PBEsol gives the band of the Si-O stretch of OH bonded to Si (the higher in wavenumber of 2 such; 3 modes per cell) at the reacting site after the step O-SiMe3* + Sn(NMe2)4 → O-Sn(NMe2)3* + SiMe3(NMe2) (earlier: SiMe3(NMe2) binds at O-H and loses NMe2 as HNMe2) on α-cristobalite SiO2(101) with a single-silanol density of 4.9 nm⁻² (1.6 nm² per periodic cell) (remark: such values missed their lab check in r2SCAN+rVV10; the product may have lower forms) a harmonic wavenumber (intensity-weighted mean) of 976 cm-1.